First-principles data

Ba2SrWO6 [C2/m]; r²SCAN; net spin moment: 0.00 μ_B/atom